Computed values

* otherwise clean AlAs(001)-c(4×4)β, reaction C2H5* → H* + C2H4(g) (β-hydride elimination; the group's β H atom goes to the As atom that bore the alkyl) at the two atoms of one dimer (As-C2H5 and bare As), dimer at the centre of its block, simulation cell of 1.28 nm²: r2SCAN+rVV10 (remark: other bonds change too; the surface rearranged as it relaxed) d(H–As) at the TS (bond formed) 1.75 Å, TS bond length of the C–H bond that is cleaved 1.45 Å, transition-state interatomic distance of the As–C bond broken in the reaction, smaller of two values 3.19 Å, transition-state interatomic distance of the As–C bond broken in the reaction, larger of two values 3.89 Å, lower-bound estimate of the transition structure's imaginary frequency 1156 1/cm